{"formula": "GaNi4Pt4", "case": "(100) thin film, thickness t ≈ 8 Å (ordered-cell indices), Co substitution at the outermost Ni sites", "xc": "hybrid DFT (HSE06)", "electronic density of states near the Fermi level (within about 0.2 eV) [states/eV per atom]": 0.288, "spin polarisation near the Fermi level [%]": 5.56, "largest single-site spin moment (m_max) [μB]": 2.252}
{"formula": "tetragonal SnIn2Rh2", "sg": "P4/mbm, tetragonal", "case": "(100) facet, 10.6 Å thin film", "xc": "vdW-DF-cx", "electronic density of states near the Fermi level (within about 0.2 eV) [states/eV per atom]": 0.610}